Simulation summary

Crystal; Symmetry; Functional; Result
YHo₂K₃O₆; C2/m, monoclinic; r²SCAN; "electrons per atom (filled shells, O 2p) 5.0; band centre from the valence band top (filled shells, O 2p) -1.08 eV"
Bi₄YLa₃; Cmmm, orthorhombic; r2SCAN+rVV10; "electrons per atom (filled shells, Bi 6p) 3.8; band centre from the Fermi level (filled shells, Bi 6p) -1.84 eV"
NH₄ZrF₅·H₂O; P2₁/c, monoclinic; r2SCAN+rVV10; "electrons per atom (filled shells, O 2p) 5.0; band centre from the valence band top (filled shells, O 2p) -2.46 eV; electrons per atom (filled shells, F 2p) 5.6; band centre from the valence band top (filled shells, F 2p) -1.81 eV"
Nb₃TiC₂As₂; P3m1, trigonal; r²SCAN; "electrons per atom (filled shells, Ti 3d) 2.8; band centre from the Fermi level (filled shells, Ti 3d) -2.86 eV; electrons per atom (filled shells, Nb 4d) 4.1; band centre from the Fermi level (filled shells, Nb 4d) -3.69 eV; electrons per atom (filled shells, C 2p) 3.2; band centre from the Fermi level (filled shells, C 2p) -4.40 eV"
Ga₄Zn₃PdBa₂; P-4m2, tetragonal; r²SCAN; "electrons per atom (filled shells, Ba 5p) 6.0; band centre from the Fermi level (filled shells, Ba 5p) -13.40 eV; electrons per atom (filled shells, Pd 4d) 9.4; band centre from the Fermi level (filled shells, Pd 4d) -3.15 eV; electrons per atom (filled shells, Zn 3d) 10; band centre from the Fermi level (filled shells, Zn 3d) -7.34 eV"
RuMnAs₂; Pmn2₁, orthorhombic; r²SCAN; "electrons per atom (filled shells, As 4p) 3.6; band centre from the Fermi level (filled shells, As 4p) -4.33 eV"
K2ReOCl5; Pnma; r2SCAN+rVV10; "electrons per atom (filled shells, K 3p) 6.0; band centre from the valence band top (filled shells, K 3p) -13.19 eV; electrons per atom (filled shells, Re 5d) 4.7; band centre from the valence band top (filled shells, Re 5d) -4.26 eV; electrons per atom (filled shells, O 2p) 4.4; band centre from the valence band top (filled shells, O 2p) -5.69 eV"
Ni₃Fe₂La; P6/mmm, hexagonal; r²SCAN; "electrons per atom (filled shells, Ni 3d) 8.8; band centre from the Fermi level (filled shells, Ni 3d) -2.36 eV"
LiNbO3-type ULiO₃; -; r2SCAN+U; "electrons per atom (filled shells, U 6d) 1.6; band centre from the valence band top (filled shells, U 6d) -3.93 eV; electrons per atom (filled shells, U 5f) 2.5; band centre from the valence band top (filled shells, U 5f) -1.52 eV; electrons per atom (filled shells, O 2p) 4.7; band centre from the valence band top (filled shells, O 2p) -2.87 eV"
In₅NiTi; P4/mmm, tetragonal; r²SCAN; "electrons per atom (filled shells, In 5p) 2.1; band centre from the Fermi level (filled shells, In 5p) -3.97 eV"
MnSrN₃; Cmcm, orthorhombic; r²SCAN; "electrons per atom (filled shells, Mn 3d) 5.4; band centre from the Fermi level (filled shells, Mn 3d) -3.09 eV; electrons per atom (filled shells, N 2p) 3.8; band centre from the Fermi level (filled shells, N 2p) -5.33 eV"
AuBa₂Ge₃; P-6m2, hexagonal; r²SCAN; "electrons per atom (filled shells, Ba 5p) 6.0; band centre from the Fermi level (filled shells, Ba 5p) -13.62 eV; electrons per atom (filled shells, Au 5d) 9.7; band centre from the Fermi level (filled shells, Au 5d) -4.72 eV; electrons per atom (filled shells, Ge 4s) 1.6; band centre from the Fermi level (filled shells, Ge 4s) -8.22 eV"
ZnAu₂Y; Fm-3m, cubic; r²SCAN; "electrons per atom (filled shells, Y 4d) 2.5; band centre from the Fermi level (filled shells, Y 4d) -3.01 eV; electrons per atom (filled shells, Au 5d) 9.6; band centre from the Fermi level (filled shells, Au 5d) -4.88 eV; electrons per atom (filled shells, Zn 3d) 10; band centre from the Fermi level (filled shells, Zn 3d) -7.44 eV"
KTlSr2Cl6; R3; r2SCAN+rVV10; "electrons per atom (filled shells, K 3p) 6.0; band centre from the valence band top (filled shells, K 3p) -11.60 eV; electrons per atom (filled shells, Tl 6s) 2.0; band centre from the valence band top (filled shells, Tl 6s) -2.71 eV; electrons per atom (filled shells, Tl 6p) 0.7; electrons per atom (filled shells, Cl 3p) 5.8"
Rb₄Ge₃B₆O₁₇; Cc, monoclinic; r²SCAN; "electrons per atom (filled shells, B 2p) 1.1; band centre from the valence band top (filled shells, B 2p) -5.04 eV; electrons per atom (filled shells, O 2p) 5.0; band centre from the valence band top (filled shells, O 2p) -2.84 eV"
C₄H₆B₁₂Cs₂I₁₂N₂; C2/m, monoclinic; r2SCAN+rVV10; "electrons per atom (filled shells, N 2p) 3.6; band centre from the valence band top (filled shells, N 2p) -3.59 eV; electrons per atom (filled shells, H 1s) 0.6; band centre from the valence band top (filled shells, H 1s) -5.84 eV; electrons per atom (filled shells, I 5p) 5.1; band centre from the valence band top (filled shells, I 5p) -1.58 eV"